We ran LDA on a sheet of Sn2S3Se (space group Cm) (1 layer) (remark: doubtful) and found that its ionization energy is 6.63 eV.
When La3IrAu (space group Cmcm) is calculated with PBEsol, the lowest q = 0 optical phonon frequency ν_opt (minus sign if imaginary) is 26.25 cm⁻¹.
When the (11-20) SrPb2Te3 surface (space group P-3m1) (11.5 Å film) is calculated with sX-LDA, the computed minimum direct energy gap is 1.072 eV.
When V2PdAuS4 (space group P-3m1) is calculated with SG4, the DOS near E_F (about ±0.4 eV) is 0.383 states/eV per atom.
When the (100) Y2Sb surface (space group I4/mmm) (4.4 Å film) is calculated with HISS+SOC, the DOS near E_F (about ±0.2 eV) is 1.031 states/eV per atom.
We ran PBEsol on a Ca_Tm center in C15 TmIr2 (1 in 8) and found that its DOS near E_F (about ±0.4 eV) is 2.661 states/eV per atom, its DOS spin polarization near E_F is -71.64 %, its net magnetic moment of the simulation cell (spin only) is 11.8 μ_B and its highest spin moment of any atom is 1.462 μ_B.
When the (101) Ti4TaAl5 surface (space group P4/mmm) (8.3 Å film) is calculated with EAM (force field), the γ_surf is 1.22 J m-2.
When Fr2Tl3I5 (space group C2/m) is calculated with r2SCAN+D3(BJ)-ATM, the computed minimum direct energy gap is 3.130 eV.
We ran r²SCAN on a Co_Ca center in orthorhombic calcium titanate (space group Pnma) (1 in 8) and found that its net magnetic moment of the simulation cell (spin only) is 3 μ_B and its highest spin moment of any atom is 2.527 μ_B.
We ran HSE06+D3(BJ) on In2Sb2S3Te3 (space group R3m) and found that its formation energy per atom is -0.40 eV/atom.
We ran PET-MAD-S 1.6 (machine-learned potential) on a V_Mo^{0} center (site 2 of 3) in TiMo3Te8 (space group Pmm2) (24-atom cell, from the pure elements) (remark: doubtful: it includes the strain energy of another functional's geometry) and found that its formation energy is 2.99 eV.
When ordered Ta0.2Nb0.8 (space group I4/m) is calculated with PET-MAD-S 1.6 (machine-learned potential), the mean atomic volume is 18.2 Å³/atom.
We ran BEEF-vdW on a (100)-oriented film of Lu2Ni2In (about 7 Å thick, with Y for the outermost Lu) and found that its WF is 3.33 eV.
We ran HSE06 on MgAg2GeSe4 (space group C2) and found that its hole effective mass (harmonic mean over directions) is 0.424 m_e and its median photon energy hν for optical transitions is 5.667 eV.
We ran PET-OMAD-S (machine-learned potential) on a neutral In-on-Rh antisite in RhCu2In (space group I-4m2) (32-atom cell, from the pure elements) and found that its formation energy is 1.35 eV.
We ran r²SCAN on Sc substituting for Zr in Zr2RhPt3Si4 (space group P-4m2) (1 in 8) and found that its a-axis lattice constant is 3.866 angstrom, its c lattice constant is 10.64 angstrom, its average distance from the impurity site to the 12 nearest atoms is 3.026 angstrom and its relative change in volume per atom is 0.023 %.
We ran DD-r2SCANH on a Nb_Th center in K2BaThS4 (space group P2/m) (1 in 4) and found that its computed energy of the lowest unoccupied state relative to the highest occupied state is 2.993 eV, its net magnetic moment of the simulation cell (spin only) is 1 μ_B and its highest spin moment of any atom is 0.798 μ_B.
When MnFe4PdNi4 (space group P4mm) is calculated with HSE06 (remark: doubtful: it relaxed to a cell whose proportions differ from the given one's by over 8%), the DOS near E_F (about ±0.4 eV) is 0.295 states/eV per atom, the DOS spin polarization near E_F is -26.22 % and the highest spin moment of any atom is 4.249 μ_B.
When the (100) Cs2TlSb surface (space group Imm2) (13.8 Å film) is calculated with PBEsol+D3(BJ), the electron affinity is 1.66 eV.
When a V_Pu^{0} center in PuO (space group R-3m) (28-atom cell, Pu-rich) is calculated with r²SCAN (remark: doubtful), the formation energy is 2.77 eV.
When a Sc_Ti center in Sr2HfTiO6 (space group C2/m) (1 in 4) is calculated with SG4 (remark: doubtful: it includes the strain energy of another functional's geometry), the ΔE_sub is 1.98 eV.
We ran PBEsol on La4N2O3 (space group C2/m) and found that its formation energy per atom is -2.49 eV/atom.
We ran HSE06 on a V_Al^{0} center (next to 6 Al and 6 Zr) in HfZr3Al2C2 (space group P3m1) (32-atom cell, from the pure elements) (remark: doubtful: it includes the strain energy of another functional's geometry) and found that its formation energy is 2.87 eV.
We ran PET-OMat-S (machine-learned potential) on KMgSbBr6 (space group P312) and found that its formation energy per atom is -1.32 eV/atom.
We ran PBEsol on La3PdGa3Ge2 (space group P-62m) and found that its C33 is 151.2 GPa, its C44 is 65.37 GPa and its isotropic Poisson ratio (VRH) is 0.293.
We ran GAM on MnCoPtAl (space group F-43m) and found that its computed bandgap is 0.00 eV.
When a neutral Au-on-Ga antisite in Y4AuGaO (space group P21/m) (28-atom cell, from the pure elements) is calculated with r2SCAN+SOC (remark: doubtful: it includes the strain energy of another functional's geometry), the formation energy is -0.46 eV.
When Li2TlAsI6 (space group R-3) is calculated with r²SCAN, the formation energy per atom is -0.91 eV/atom.
When a V_C^{0} center (5-fold site) in ordered Cs0.5Na0.5C (space group Pbcm) (32-atom cell) is calculated with HSEsol (remark: doubtful: a label or description may not fit the structure that was computed), the computed maximum bandgap in the neighbourhood of the Fermi energy is 1.561 eV, the computed energy of the lowest unoccupied state relative to the highest occupied state is 1.561 eV and the net magnetic moment of the simulation cell (spin only) is 2 μ_B.
We ran vdW-DF3-opt2 on the (100) CaPt2GeSi surface (space group P4/nmm) (12.7 Å film) and found that its WF is 4.24 eV.
When the (100) VCrFe surface (space group P4/nmm) (5.7 Å film) is calculated with PET-OMat-S (machine-learned potential), the γ_surf is 3.03 J m-2.
We ran MACE-MPA-0 (machine-learned potential) on the (100) Pd7In surface (space group I4/mmm) (9.8 Å film) and found that its γ_surf is 1.48 J m-2.